formula	space group	case	method	remark	result
2-atom Ir cluster on clean TiSi2(001) in the C54 structure	-	putative global minimum, including any reaction with the surface	PBEsol	the same calculation in r2SCAN+rVV10 missed its lab check; it reacts with the surface, and a lower structure may well be missing; the thin slab distorts; the surface is metastable, as it has a lower form	energy per atom relative to the bulk metal -1.48 eV
orthorhombic antimony sulfide	-	As_i center	DD-RSH-CAM	a lower state may be missing; this method missed its lab check	transition level above valence band (+3/+1) 0.87 eV; transition level below conduction band (+3/+1) 0.94 eV; transition level above valence band (+1/-1) 1.18 eV; transition level below conduction band (+1/-1) 0.63 eV; transition level above valence band (-1/-3) 1.44 eV; transition level below conduction band (-1/-3) 0.37 eV
monoclinic ZrO2	P21/c	Sc on Zr's site, charge 0, spin 1/2, about C1 symmetry, nucleus: Sc with 7 O at 2.06 to 2.35 Å, part of the defect, 2.2 Å from the atom with the most spin	r2SCAN on HSE06 geometries	a lower, rearranged state exists	net spin on the atom (in its Voronoi cell) -0.011 electrons
reaction Rh(EtCp)(cod)* + O* → Rh(cyclo[CCH2CH2CHCHCH2CH2CH])(EtCp)* + OH* on Rh(100)	-	cod: 1,5-cyclooctadiene	RPBE//rev-vdW-DF2	an adsorbed state has a lower form, perhaps behind a barrier	activation barrier from the separately adsorbed reactants 1.23 eV